Computed values

[PBEsol] PtGaSi [P4/nmm], (100) surface, 10.3 Å film (remark: doubtful): DOS within ~0.2 eV of E_F = 0.382 states/eV per atom
[HISS+SOC] Cu2InSn(100) surface [Pmmn, no. 59], 6.1 Å film (remark: doubtful): DOS within ~0.2 eV of E_F = 0.276 states/eV per atom
[PBEsol] Cu2SbTe3(010) surface [Cc, no. 9], 7.3 Å film: DOS within ~0.2 eV of E_F = 0.651 states/eV per atom
[HSE06] YAu4Zn3(10-10) surface [R-3m, no. 166], 3.8 Å film (remark: doubtful): DOS within ~0.2 eV of E_F = 0.395 states/eV per atom